According to r²SCAN+rVV10, rhombohedral Tl₂In₂Te₃ (thallium indium telluride) (R3̄m) (NSP calculation) has a mass per unit volume of 6.70 g/cm³, a cohesive energy (E_coh) of 2.86 eV/atom and a density of states at the Fermi energy of 0.093 per eV per atom. According to DFT (PBEsol), Cs2PdSe2 (Immm) has a mass per unit volume of 5.66 g/cm³. At the r²SCAN+rVV10 level, monoclinic SrSnSe₂ (strontium tin selenide) (C2/c) shows a mass per unit volume of 5.10 g/cm³, a signed distance to the hull of all other phases (positive above) of 32 meV per atom and a cohesive energy (E_coh) of 4.10 eV/atom. At the r²SCAN+rVV10 level, Tl2Te4Br (Cmmm) shows a mass per unit volume of 7.00 g/cm³, a signed distance to the hull of all other phases (positive above) of 56 meV per atom, a cohesive energy (E_coh) of 2.61 eV/atom and a density of states at the Fermi energy of 0.33 per eV per atom. At the DFT (r2SCAN) level, hexagonal intermetallic SrIn₂ (P6₃/mmc) shows a mass per unit volume of 5.90 g/cm³, a signed distance to the hull of all other phases (positive above) of -101 meV per atom, a cohesive energy (E_coh) of 2.82 eV/atom and a density of states at the Fermi energy of 0.11 per eV per atom. According to DFT (r2SCAN), hexagonal intermetallic KAlSn (P6₃/mmc) has a mass per unit volume of 3.02 g/cm³, a signed distance to the hull of all other phases (positive above) of 54 meV per atom and a cohesive energy (E_coh) of 2.76 eV/atom. According to DFT (r2SCAN), triclinic RbVMoO₆ (rubidium vanadium molybdenum oxide) (P1) has a mass per unit volume of 4.13 g/cm³, a signed distance to the hull of all other phases (positive above) of 18 meV per atom and a cohesive energy (E_coh) of 5.46 eV/atom. According to DFT (r2SCAN), orthorhombic cesium tin triiodide (CsSnI₃) (Cmmm) has a mass per unit volume of 4.38 g/cm³, a signed distance to the hull of all other phases (positive above) of 22 meV per atom and a cohesive energy (E_coh) of 2.59 eV/atom. At the DFT (r2SCAN) level, cubic tripotassium vanadate (K₃VO₄) (P2₁3) shows a mass per unit volume of 2.73 g/cm³, a signed distance to the hull of all other phases (positive above) of 17 meV per atom and a cohesive energy (E_coh) of 4.67 eV/atom. At the DFT (r2SCAN) level, cubic Sc₃ZnO (scandium zinc oxide) (Pm3̄m) shows a mass per unit volume of 4.37 g/cm³, a signed distance to the hull of all other phases (positive above) of -53 meV per atom, a cohesive energy (E_coh) of 4.80 eV/atom and a density of states at the Fermi energy of 0.42 per eV per atom. According to r²SCAN+rVV10, tetragonal CsLiCl₂ (cesium lithium chloride) (P4/nmm) has a mass per unit volume of 3.16 g/cm³, a signed distance to the hull of all other phases (positive above) of 3 meV per atom and a cohesive energy (E_coh) of 3.49 eV/atom. According to r²SCAN+rVV10, rhombohedral Pt₂SeS₃ (R3̄m) has a mass per unit volume of 7.60 g/cm³, a signed distance to the hull of all other phases (positive above) of 12 meV per atom and a cohesive energy (E_coh) of 4.46 eV/atom. According to DFT (r2SCAN), Ba2PbMoO6 (R3) has a mass per unit volume of 6.95 g/cm³, a signed distance to the hull of all other phases (positive above) of 79 meV per atom and a cohesive energy (E_coh) of 5.39 eV/atom. According to r²SCAN+rVV10, monoclinic RbTl₂In₂Br₅ (rubidium thallium indium bromide) (P2) has a mass per unit volume of 5.91 g/cm³ and a cohesive energy (E_coh) of 2.88 eV/atom. According to DFT (r2SCAN), rhombohedral Be₉N (beryllium nitride) (R3̄m) has a mass per unit volume of 1.86 g/cm³, a signed distance to the hull of all other phases (positive above) of 281 meV per atom, a cohesive energy (E_coh) of 3.92 eV/atom and a density of states at the Fermi energy of 0.05 per eV per atom. At the DFT (PBEsol) level, SnSbTe (P-3m1) shows a mass per unit volume of 6.58 g/cm³ and a density of states at the Fermi energy of 0.15 per eV per atom. According to DFT (r2SCAN), monoclinic AlReO₄ (aluminum rhenium oxide) (C2/m) has a mass per unit volume of 7.90 g/cm³, a signed distance to the hull of all other phases (positive above) of 2 meV per atom, a cohesive energy (E_coh) of 6.13 eV/atom and a density of states at the Fermi energy of 0.17 per eV per atom. According to r²SCAN+rVV10, tetragonal SrHgCl (strontium mercury chloride) (P4/nmm) has a mass per unit volume of 6.52 g/cm³, a signed distance to the hull of all other phases (positive above) of 160 meV per atom, a cohesive energy (E_coh) of 2.92 eV/atom and a density of states at the Fermi energy of 0.33 per eV per atom. At the DFT (r2SCAN) level, cubic MoSBr (F4̄3m) shows a mass per unit volume of 5.49 g/cm³, a signed distance to the hull of all other phases (positive above) of -24 meV per atom and a cohesive energy (E_coh) of 4.23 eV/atom. According to DFT (PBEsol), orthorhombic tantalum monoboride (TaB) (Pnma) has a mass per unit volume of 14.32 g/cm³ and a density of states at the Fermi energy of 0.19 per eV per atom. In experiments on TaB (orthorhombic, Cmcm), the density is 14.2 g/cm³ (298 K). According to DFT (r2SCAN), LiRh2Sb (Fm-3m) has a mass per unit volume of 9.60 g/cm³, a signed distance to the hull of all other phases (positive above) of -93 meV per atom, a cohesive energy (E_coh) of 4.35 eV/atom and a density of states at the Fermi energy of 0.42 per eV per atom. At the r²SCAN+U level, rhombohedral Li₁₁V₂O₄F₉ (R3̄m) shows a mass per unit volume of 3.17 g/cm³ and a signed distance to the hull of all other phases (positive above) of 4 meV per atom. According to DFT (r2SCAN), Ru2VGa (I4/mmm) has a mass per unit volume of 10.06 g/cm³, a signed distance to the hull of all other phases (positive above) of 19 meV per atom, a cohesive energy (E_coh) of 5.56 eV/atom and a density of states at the Fermi energy of 0.11 per eV per atom. According to r²SCAN+rVV10, Rb2PtAs2 (Cmcm) has a mass per unit volume of 5.73 g/cm³, a signed distance to the hull of all other phases (positive above) of -10 meV per atom and a cohesive energy (E_coh) of 3.38 eV/atom. According to DFT (r2SCAN), Li2PtBi (F-43m) has a mass per unit volume of 10.09 g/cm³, a cohesive energy (E_coh) of 3.34 eV/atom and a density of states at the Fermi energy of 0.30 per eV per atom. At the r²SCAN+rVV10 level, NaLiTe2 (Pmma) shows a mass per unit volume of 4.12 g/cm³, a signed distance to the hull of all other phases (positive above) of 115 meV per atom, a cohesive energy (E_coh) of 2.72 eV/atom and a density of states at the Fermi energy of 0.39 per eV per atom. At the DFT (r2SCAN) level, La3AlB (Pm-3m) shows a mass per unit volume of 5.03 g/cm³, a signed distance to the hull of all other phases (positive above) of 279 meV per atom, a cohesive energy (E_coh) of 4.40 eV/atom and a density of states at the Fermi energy of 1.03 per eV per atom. At the DFT (PBE) level, cubic intermetallic K₂Au (Fm3̄m) shows a mass per unit volume of 3.47 g/cm³, a signed distance to the hull of all other phases (positive above) of 20 meV per atom, a cohesive energy (E_coh) of 1.78 eV/atom and a density of states at the Fermi energy of 0.90 per eV per atom. At the r²SCAN+rVV10 level, monoclinic Ba₂Cd₂SbAs₂ (C2/m) shows a mass per unit volume of 6.03 g/cm³, a signed distance to the hull of all other phases (positive above) of 24 meV per atom and a cohesive energy (E_coh) of 3.20 eV/atom. According to DFT (r2SCAN), tetragonal Tl₂HgBr₄ (thallium mercury bromide) (P4/mmm) has a mass per unit volume of 6.96 g/cm³, a signed distance to the hull of all other phases (positive above) of 25 meV per atom and a cohesive energy (E_coh) of 2.21 eV/atom. At the DFT (r2SCAN) level, cubic hafnium molybdate (P2₁3) shows a mass per unit volume of 4.31 g/cm³, a signed distance to the hull of all other phases (positive above) of -5 meV per atom and a cohesive energy (E_coh) of 6.22 eV/atom. At the DFT (r2SCAN) level, tetragonal tetraberyllium boride (Be₄B) (P4/nmm) shows a mass per unit volume of 1.98 g/cm³, a signed distance to the hull of all other phases (positive above) of 16 meV per atom, a cohesive energy (E_coh) of 4.29 eV/atom and a density of states at the Fermi energy of 0.09 per eV per atom. Experiment gives it a density of 1.94 g/cm³ (tetragonal, theoretical density).